amorphous In-Ga-O with In:Ga = 1:1, In atom (bonded to 6 O; to 5 O without the defect; 3.83 Å from the defect) at an O vacancy holding two H (charge 0; as two H on metals; the missing O was bonded to 2 In and 2 Ga; nearest metals Ga at 2.2 Å, Ga at 2.2 Å, In at 2.3 Å, In at 2.8 Å and In at 3.4 Å) by r²SCAN (remark: such values missed their lab check, which had only other elements; a learned potential made the glass) => ¹¹⁵In quadrupole coupling C_Q (eQV_zz/h) -390 MHz, η_Q 0.50
amorphous In-Ga-Zn oxide (In:Ga:Zn = 4:1:1), In atom (bonded to 5 O; 3.15 Å from the defect) at an O vacancy (charge +2; the missing O was bonded to 4 In; nearest metals In at 2.0 Å, In at 2.3 Å, In at 2.5 Å, In at 2.6 Å and In at 3.1 Å) by LAK on r2SCAN geometries (remark: such values missed their lab check, which had only other elements; a learned potential made the glass; includes a lasting rearrangement of the glass) => ¹¹⁵In quadrupole coupling C_Q (eQV_zz/h) 344 MHz
a-In–Ga–Zn–O with cation ratio In:Ga:Zn = 3:2:1, In atom (bonded to 6 O; 3.85 Å from the defect) at an O vacancy holding two H (charge 0; as two H on metals; the missing O was bonded to 2 In and 1 Ga; nearest metals Ga at 2.0 Å, In at 2.0 Å, In at 2.2 Å, Ga at 3.2 Å and Ga at 3.4 Å) by r²SCAN (remark: such values missed their lab check, which had only other elements; a learned potential made the glass) => ¹¹⁵In quadrupole coupling C_Q (eQV_zz/h) -118 MHz, η_Q 0.09
amorphous In-Zn-O with In:Zn = 1:2, In atom (bonded to 6 O at 2.16 to 2.27 Å), pristine, quenched model 3 by LAK on r2SCAN geometries (remark: such values missed their lab check, which had only other elements; a learned potential made the glass) => ¹¹⁵In quadrupole coupling C_Q (eQV_zz/h) 100 MHz